First-principles data

compound; space group; system; functional; density of electronic states g(E) within roughly 0.4 eV on either side of the Fermi level [states/eV per atom]
ordered SnS1.5Te0.5; P3m1; neutral S vacancy defect (site 4 of 6), 48-atom cell; rVV10; 0.334
Sc2MoGa5; I4mm; Zr at the Sc position, 1 in 8; GGA-PBEsol; 0.430